First-principles data

amorphous Ga-Zn-O with Ga:Zn = 1:5, O atom (bonded to 4 Zn; 3.04 Å from the defect) at interstitial H (charge +1; as a hydroxyl; nearest metals Zn at 2.4 Å, Zn at 2.6 Å, Zn at 2.6 Å, Zn at 2.6 Å and Zn at 2.7 Å) by r²SCAN (remark: not checked against measurements; a learned potential made the glass; without the cell's charged background, about 0.2 eV higher per unit of positive charge; with the core hole its sign may differ) → initial-state O 1s binding-energy shift (relative to its element's mean in the defect-free film) 0.62 eV, initial-state O 1s binding-energy shift (relative to the same atom without the defect) 0.21 eV
MgPd2 (Pnma), r2SCAN-relaxed structure, b < a < c by r²SCAN + spin-orbit coupling + Boltzmann transport with a constant mean free path (remark: the same calculation in r2SCAN missed its lab check; so anisotropic that a polycrystal's value can lie far from the mean) → ordinary weak-field Hall coefficient at 295 K (negative if electron-like) (field along a) -5.87 ×10⁻¹⁰ m³/C, ordinary weak-field Hall coefficient at 295 K (negative if electron-like) (field along b) -2.12 ×10⁻¹⁰ m³/C, ordinary weak-field Hall coefficient at 295 K (negative if electron-like) (field along c) -2.12 ×10⁻¹⁰ m³/C, ordinary weak-field Hall coefficient at 295 K (negative if electron-like) (averaged over directions) -3.37 ×10⁻¹⁰ m³/C
gas-phase elimination of an atomic chlorine anion from MoO2Cl2⁻ to leave MoO2Cl by ωB97M-V//ωB97X-D3(BJ) (remark: not checked against measurements) → dissociation energy at 0 K 3.30 eV
La_Hf + V_O complex at the (100)-plane 180° domain wall in Pca2₁ orthorhombic HfO2, with the tetragonal pattern reversed and the polar layers in register, charge +1, defect at (0, 0, 0) and (0.25, -0.25, 0.25) of the non-polar parent's cell, 3-fold O site, one defect per 51 Å² of wall by r²SCAN on r²SCAN+rVV10 geometries (remark: not checked against measurements; the defect's form is only metastable; the wall slides freely from some places; uncorrected for its images' field, which can attract the wall) → binding energy to the wall (positive if they attract) 1.501 eV
wet-chemical Si-H bond oxidation by aqueous H2O2 in a Si(SiH3)3-H cluster representing silicon, stepwise oxidative pathway, 1 M etchant, 3 added explicit waters by r²SCAN-D4/SMD//B3LYP-D4 (remark: this method missed its lab check; the change with temperature is unreliable) → log10 of the Eyring rate per bond in s⁻¹ (80 °C, 1 mol/L of etchant) -5.2
gas-phase dissociation Ta(NtBu)(NEt2)3 → Ta(NtBu)(NEt2)2 + NEt2 by r²SCAN-D4//ωB97X-D3(BJ) (remark: not checked against measurements) → bond dissociation energy at 0 K 3.71 eV
As dangling bond (back-bonded to two Ga) near the Al2O3/As-terminated GaAs(001) interface, 0.7 Å into the GaAs from interface 1, the upper As-terminated (001) face of GaAs against Al2O3, total charge +1, reaction: As-H + H in a bond of the channel → bare As + H2 by r²SCAN (remark: one path at one site in one model; the bonds that change differ from those named; an end point may not be fully relaxed; a higher saddle may be missing; more than one step, with one saddle converged; the path dips below its start; the reactants have a lower arrangement; not checked against measurements) → forward barrier 0.70 eV
α-quartz silica (P3_221), F_i-N_O complex, charge +1, spin 1/2, about C1 symmetry, nucleus: Si with 3 O at 1.58 Å and 1 N at 1.84 Å, 1.84 Å from the atom with the most spin by HSE06 (remark: the isotropic part lacks core polarization) → isotropic ²⁹Si hyperfine coupling a 24.9 MHz, axial ²⁹Si hyperfine coupling b (A∥ = a + 2b) 0.27 MHz
non-crystalline InGaZnO4 formed by cooling at 270 kelvin per picosecond, O atom (bonded to 2 In, 1 Ga and 1 Zn at 1.86 to 2.42 Å), sample 7, generated by quenching, no defect introduced by LAK on r²SCAN geometries (remark: such values missed their lab check; a learned potential made the glass) → quadrupole coupling C_Q of ¹⁷O 3.30 MHz
free-standing puckered GeSe ML with Se at one Ge site by dielectric-dependent range-separated hybrid r²SCAN (remark: a charge is only barely stable; such values missed their lab check) → transition level above valence band (+2/+1) 0.01 eV, transition level below conduction band (+2/+1) 2.65 eV, transition level relative to the vacuum level (+2/+1) -5.51 eV
ferroelectric orthorhombic hafnium oxide, C_O center, charge +1, spin 1/2, on the O site with 4 Hf at a mean 2.18 Å, about C1 symmetry, nucleus: C with 1 O at 1.44 Å and 4 Hf at 2.22 to 2.51 Å, part of the defect and with the most spin by r²SCAN on HSE06 geometries (remark: the electron may be partly the host's own) → net spin on the atom (in its Voronoi cell) 0.641 electrons
Si (silicon) (Fd-3m), Ti replacing Si at the coherent twin interface with (111) twin plane, in the q = 0 charge state by PBEsol on rescaled r²SCAN geometries (VASP) (remark: not checked against measurements) → segregation energy (on the site nearest the fault plane, negative if bound) -0.028 eV, segregation energy (on the lowest site near the fault, negative if bound) -0.033 eV
dissociation of adsorbed CH3OH into adsorbed CH3 and OH on the Al-terminated Al3Ta(110) surface by rev-vdW-DF2 (remark: a structure isn't fully relaxed; the program warned about an electronic state) → C-O distance in the transition state (breaking bond) 2.19 Å, magnitude of the transition state's imaginary frequency (rigid slab) 139 cm-1, net Bader charge on the adsorbate in the transition state -0.81 e, zero-point correction to the forward barrier -0.17 eV
polar o-phase of Hf0.5Zr0.5O2 (space group Pca2_1) doped with V at 12.5% of cation sites and charge-balanced by vacancies on 3.12% of cation sites, unstressed, one Zr14Hf13V4O64 SQS, +P to −P along the lowest unconstrained path located, 32 f.u. switched by PBEsol (remark: not checked against measurements) → switching barrier 31.8 meV per formula unit
asymmetric 52.2° grain boundary (3 -4 0)/(2 -11 10) (Σ75) in fluorite CoSi2 by r²SCAN + Landauer transport (remark: this method missed its lab check on pure metals' clean boundaries; a form of nearly equal energy has another resistance; may not be converged) → specific resistance 2.31 fΩ m², mean electron reflection probability (incident from the (3 -4 0) grain) 64.9 %, mean electron reflection probability (incident from the (2 -11 10) grain) 65.1 %, Landauer conductance per area 0.2812 ×10¹⁵ S/m²
gas-phase dissociative ionization e⁻ + isoprene → CH2CHCCH2 + CH3⁺ + 2 e⁻, parent molecule: 2-methyl-1,3-butadiene by PBE0-D3(BJ)//ωB97X-D3(BJ) → thermochemical threshold energy at 0 K 13.69 eV